Simulation summary

[MACE-MPA-0 (machine-learned potential)] VMoTaO6 (P42nm) (remark: not the ground state): Hill-averaged shear modulus GH = 82.36 GPa, E_VRH = 218.8 GPa, second-order elastic constant C11 = 263.5 GPa, second-order elastic constant C12 = 181.7 GPa, second-order elastic constant C13 = 163.9 GPa, second-order elastic constant C33 = 381.9 GPa